{"compound": "SrGeP2O8", "space_group": "C2/m, No. 12", "method": "r²SCAN", "crystal density [g/cm^3]": 3.971, "average nearest-neighbor distance [Å]": 1.645, "a-axis lattice constant [Å]": 7.851, "lattice parameter b [Å]": 5.091, "c-axis length [Å]": 7.349, "β (conventional cell) [deg]": 94.30}
{"compound": "ordered Hf0.5Zr0.5B2", "space_group": "Pmma, No. 51", "system": "2/2 superlattice", "method": "r²SCAN", "crystal density [g/cm^3]": 8.588, "average nearest-neighbor distance [Å]": 2.049, "a-axis lattice constant [Å]": 5.459, "lattice parameter b [Å]": 3.517, "c-axis length [Å]": 6.303, "Zr–neighbour distance averaged over the 12 closest atoms [Å]": 2.534}
{"compound": "Cu2InGaSe3S", "space_group": "Cm", "method": "r²SCAN", "crystal density [g/cm^3]": 5.415, "average nearest-neighbor distance [Å]": 2.366, "a-axis lattice constant [Å]": 7.946, "lattice parameter b [Å]": 7.993, "c-axis length [Å]": 6.860, "β (conventional cell) [deg]": 125.2}
{"compound": "Co4Pt3Ni", "space_group": "C222, No. 21", "method": "r²SCAN", "crystal density [g/cm^3]": 14.34, "average nearest-neighbor distance [Å]": 2.575, "a-axis lattice constant [Å]": 5.292, "lattice parameter b [Å]": 7.251, "c-axis length [Å]": 5.311, "average nearest-neighbor distance at the 12-coordinate Pt site [Å]": 2.627}
{"compound": "CoScSi", "space_group": "P4/nmm, No. 129", "method": "GGA-PBEsol", "crystal density [g/cm^3]": 4.952, "average nearest-neighbor distance [Å]": 2.444, "a-axis lattice constant [Å]": 3.751, "c-axis length [Å]": 6.290, "average nearest-neighbor distance at the 9-coordinate Sc site [Å]": 2.775}
{"compound": "Po3SeS5", "space_group": "P1, No. 1", "method": "r²SCAN+D3(BJ)", "crystal density [g/cm^3]": 5.822, "average nearest-neighbor distance [Å]": 2.352, "a-axis lattice constant [Å]": 6.422, "lattice parameter b [Å]": 6.730, "c-axis length [Å]": 6.929, "average Se nearest-neighbor distance [Å]": 2.269}
{"compound": "ZnBeS2", "space_group": "Cm, No. 8", "method": "r²SCAN", "crystal density [g/cm^3]": 3.413, "average nearest-neighbor distance [Å]": 2.165, "a-axis lattice constant [Å]": 11.98, "lattice parameter b [Å]": 3.611, "c-axis length [Å]": 6.316, "β (conventional cell) [deg]": 99.56}
{"compound": "Cd2SnSiBi4", "space_group": "I-4, No. 82", "method": "r²SCAN", "crystal density [g/cm^3]": 6.980, "average nearest-neighbor distance [Å]": 2.780, "a-axis lattice constant [Å]": 6.665, "c-axis length [Å]": 12.93, "average nearest-neighbor distance at the 4-coordinate Bi site [Å]": 2.861}
{"compound": "BiSnHgAs", "space_group": "I2_12_12_1, No. 24", "method": "r²SCAN", "crystal density [g/cm^3]": 7.567, "average nearest-neighbor distance [Å]": 2.729, "a-axis lattice constant [Å]": 6.301, "lattice parameter b [Å]": 6.496, "c-axis length [Å]": 12.94, "As–neighbour distance averaged over the 4 closest atoms [Å]": 2.677}
{"compound": "ordered In0.5Ga0.5", "space_group": "P-6m2, No. 187", "method": "r²SCAN", "crystal density [g/cm^3]": 6.769, "average nearest-neighbor distance [Å]": 3.159, "a-axis lattice constant [Å]": 3.192, "c-axis length [Å]": 5.131, "average nearest-neighbor distance at the 12-coordinate In site [Å]": 3.175}
{"compound": "SnHfGe2O8", "space_group": "Cmmm, No. 65", "method": "r²SCAN", "crystal density [g/cm^3]": 7.296, "average nearest-neighbor distance [Å]": 1.925, "a-axis lattice constant [Å]": 6.473, "lattice parameter b [Å]": 6.587, "c-axis length [Å]": 6.090, "average nearest-neighbor distance at the 6-coordinate Sn site [Å]": 2.053}
{"compound": "AgPt2Zr", "space_group": "P4/mmm, No. 123", "method": "r²SCAN", "crystal density [g/cm^3]": 14.20, "average nearest-neighbor distance [Å]": 2.838, "a-axis lattice constant [Å]": 3.469, "c-axis length [Å]": 5.726, "average nearest-neighbor distance at the 10-coordinate Zr site [Å]": 2.848}